DFT results

Calculations on the band of the O-H stretch of weakly hydrogen-bonded OH bonded to Si (one mode per cell) at the reacting site before the step O-H* + SiMe3(NMe2) → O-SiMe3* + HNMe2 on α-quartz SiO2(10-10) with 7.6 vicinal silanols per nm² (1.3 nm² cell) with PBEsol yield a mean length of the stretching bonds of 0.989 Å. Calculations on the band of the N-C stretch of CH2 bonded to C and N (mixed with the C-C stretch of CH3 bonded to C; rock of CH3 bonded to C; the lower in wavenumber of 2 such; one mode per cell) at the reacting site after the step N-H* + Hf(NEtMe)4 → N-Hf(NEtMe)3* + HNEtMe on β-Si3N4(0001) with 6.0 NH2 and 6.0 NH per nm² (1.5 nm² cell) with PBEsol (remark: the product may have lower forms) yield a mean length of the stretching bonds of 1.448 Å.